Calculated properties

Q: What does DFT-PBEsol give for Ta diffusion along the Σ11 (113)[1-10] symmetric tilt grain boundary in fcc Ir (remark: the same calculation in r2SCAN missed its lab check)?
A: The energy of Ta in the substitutional position above its ground-state configuration there is 0.00 eV and the E(Ta_Ir + V_Ir pair) − E(most stable Ta state there) is 1.51 eV.

Q: What does DFT-r2SCAN give for Ta transport along the Σ11 (113)/[1-10] symmetric tilt grain boundary in face-centred cubic Rh (remark: this method missed its lab check)?
A: The energy of Ta in the substitutional position above its ground-state configuration there is 0.00 eV and the E(Ta_Rh + V_Rh pair) − E(most stable Ta state there) is 1.43 eV.